DFT results

A neutral Ga vacancy (site 4 of 5) in a sheet of InGa5TeSe5 (36-atom cell, from the pure elements) was studied in DFT-r2SCAN, where its ΔEf equals 3.2 eV.